Calculated properties

Task: estimate the DFT (r2SCAN) result for Y$_2$Fe$_3$Al (11$\bar{2}$3) (R$\bar{3}$m).
Answer: surface energy γ 1.46 J m⁻²

Task: estimate the DFT (r2SCAN) result for AgCuHgSnSe$_4$ (2 1 3) (I$\bar{4}$).
Answer: surface energy γ 0.38 J m⁻²

Task: estimate the r2SCAN+rVV10 result for In$_2$S$_3$ (0001) (R$\bar{3}$m).
Answer: surface energy γ 0.14 J m⁻²

Q: What does r2SCAN+rVV10 give for CdAs$_2$ (2 1 1) (I4$_1$22)?
A: The surface energy γ is 0.66 J m⁻².